[GFN1-xTB (tight binding)] BN (P-6m2), +4.5% biaxial strain in the (0001) plane, other dimensions held (remark: doubtful): effective mass of electrons = 1.65 m₀
[PBE+D3] K₃Sb (Fm-3m), under 2 GPa pressure: effective mass of electrons = 0.15 m₀
[DFT-LDA] CdZnS₂ (P6₃mc), -2% (10-10) biaxial strain: effective mass of electrons = 0.15 m₀
[GLLB-SC] BeBrCl (Ima2), uniaxially strained by -1% along [001]: effective mass of electrons = 0.55 m₀
[PBE+D3(BJ)] Mo₄SSe₇ (P3m1), (0001) plane strained biaxially by +1%, remaining dimensions unchanged (remark: doubtful): effective mass of electrons = 0.71 m₀
[optB88-vdW] HfO2 (C2/m): effective mass of electrons = 2.20 m₀
[GGA-PBE] La₃YO₆ (P3m1), -0.5% (0001) biaxial strain: effective mass of electrons = 1.59 m₀
[revTPSS] SnHfSi₂O₈ (P3m1): effective mass of electrons = 1.09 m₀
[GGA-PBE] AgAl₅S₈ (F-43m), under 9 GPa pressure: effective mass of electrons = 0.27 m₀
[PBE+D3(BJ)] W₄Se₇S (Cm), [001], [010] shear strain component = +2.25% (remark: doubtful): effective mass of electrons = 0.47 m₀
[SCAN] KH₂PO₃Te (Cm): effective mass of electrons = 0.66 m₀
[r²SCAN] zinc-blende ZnSe (F-43m), +3.6% biaxial strain in the (001) plane: effective mass of electrons = 0.12 m₀; vs measured: unstrained ZnSe (F-43m): electron mass = 0.142 m_e (from low-temperature measurements)